harmonic transition-state theory on rev-vdW-DF2 predicts that the reaction SiHCl3* → SiHCl2* + Cl* on Si-terminated tetragonal WSi2(112) precovered with 12.9 O per nm² (1.24 nm² cell) (remark: this method missed its lab check on clean surfaces' barriers; the surface itself rearranges; may include a further rebuilding of the surface; the barrier may be too low, as DFT didn't follow the whole path) has a log10 of the forward rate coefficient in s⁻¹ at 200 °C of -2.0, a log10 of the forward rate coefficient in s⁻¹ at 300 °C of 0.5, a log10 of the forward rate coefficient in s⁻¹ at 400 °C of 2.2, a log10 of the reverse rate constant in s⁻¹ at 300 °C, per site at unit coverages of -2.8 and a log₁₀ of the reaction probability per gas-surface collision at 300 °C, without blocking by the layer of -11.7.